crystal & symmetry & case & functional & remark & substitution energy [eV] \\
\hline
Cu2ZnIn2S5 & P1 & Tl_In defect (site 1 of 2), 1 out of 8 & AM05 & doubtful: it includes the strain energy of another functional's geometry & 1.07 \\
ScSiSe3 & - & Ge_Si defect in a sheet, 1 out of 8 & SevenNet-l3i5+D3(BJ) (machine-learned potential) & - & 0.52 \\
MgYCuP2 & P3m1 & Ag_Mg defect, 1 out of 9 & PET-OMat-S (machine-learned potential) & - & 1.42 \\
ZrNb2MoS8 & P3m1 & Cr_Nb defect (site 1 of 2), 1 out of 6 & HSE06 & doubtful: it includes the strain energy of another functional's geometry & 1.94 \\
infinite-layer CaCuO2 & - & F_O defect, 1 out of 16 & SevenNet-l3i5 (machine-learned potential) & - & -1.41 \\
Sc2S3 & Fddd & Sb_Sc defect (site 1 of 2), 1 out of 16 & SevenNet-l3i5 (machine-learned potential) & - & 4.57 \\
CrN & I4/mmm & Pb_Cr defect, 1 out of 16 & r2SCAN+rVV10 & doubtful: it includes the strain energy of another functional's geometry & 6.47 \\
WCr2 & Fd-3m & Ti_Cr defect, 1 out of 16 & BLYP & doubtful: it includes the strain energy of another functional's geometry & 0.02 \\
Rh3GeBi2 & Cm & Pb_Bi defect, 1 out of 12 & SG4 & doubtful: it includes the strain energy of another functional's geometry & 0.31 \\
Te2Se & R3m & P_Se defect, 1 out of 16 & PET-OMat-S+D3(BJ) (machine-learned potential) & - & 0.96 \\
BiTaO4 & P-1 & Ru substituting for Ta (site 1 of 2), 1 in 4 & HSE06 & - & 7.61 \\
fct CoPt & - & As_Co defect, 1 out of 16 & r2SCAN+rVV10 & doubtful: it includes the strain energy of another functional's geometry & 0.29 \\